compound & symmetry & system & method & remark & surface energy [J/m2] \\
\hline
CoNi2Zn & No. 139 & (100) slab, 7.1 Å film & r2SCAN+rVV10 & - & 2.34 \\
SrCu & No. 166 & (11-20) slab, 6.4 Å film & BEEF-vdW & doubtful: it includes the strain energy of another functional's geometry & 0.59 \\
Nb2B3 & Cmcm & (001) surface, 6.2 Å film & HSE12s & doubtful: it includes the strain energy of another functional's geometry & 3.45 \\
CeRh2B2C & No. 139 & (100) slab, 5.7 Å film & PET-OMat-S (machine-learned potential) & - & 1.81 \\
ordered Ta0.5Nb0.5Mo & No. 35 & (010) slab, 6.9 Å film & r2SCAN & - & 2.77 \\
Zr3Ni4Si2 & P-62m & (10-10) surface, 21.8 Å film & r2SCAN+rVV10 & - & 2.54 \\
Ti3TaSn2 & No. 164 & (10-10) slab, 8.1 Å film & vdW-DF-C09 & doubtful: it includes the strain energy of another functional's geometry & 2.09 \\
MgY2Ga2 & No. 127 & (100) slab, 14.6 Å film & r2SCAN+rVV10 & doubtful: it includes the strain energy of another functional's geometry & 1.56 \\
ScPdGa & Pnma & (001) surface, 11.2 Å film & SOGGA & doubtful: it includes the strain energy of another functional's geometry & 2.04 \\
RhAsS & No. 198 & (110) slab, 8.1 Å film & r2SCAN & - & 1.66 \\
WRh4Pt4 & I4/mmm & (001) surface, 3.9 Å film & PBEsol & - & 2.72 \\
CaLaIrCu & No. 38 & (010) slab, 10.1 Å film & r2SCAN+SOC & doubtful: it includes the strain energy of another functional's geometry & 1.19 \\